DFT results

Formula & System & Theory & Remark & C_Q(⁷¹Ga) [MHz] & EFG asymmetry parameter η \\
\hline
amorphous ternary oxide containing gallium and zinc in a mole ratio of 1 to 1 & Ga atom (with a share of the trapped electrons; neighbours O at 1.89 and 1.96 Å; H at 1.64 Å; nearest metal Ga at 2.49 Å; 1.23 Å from the defect) at an O vacancy holding one H (charge -1; as H on metal; the missing O was bonded to 2 Ga and 1 Zn; nearest metals Ga at 1.2 Å, Ga at 1.8 Å, Zn at 2.1 Å, Ga at 3.4 Å and Ga at 3.7 Å) & HSE06 on r2SCAN geometries & such values missed their lab check; a learned potential made the glass; metals trap two of the electrons & 19.6 & 0.75 \\
a-InGaZnO (In:Ga:Zn = 10:1:1) & Ga atom (bonded to 4 O at 1.82 to 1.87 Å), pristine, quenched model 7 & DFT (r2SCAN) & such values missed their lab check; a learned potential made the glass & -10.8 & 0.60 \\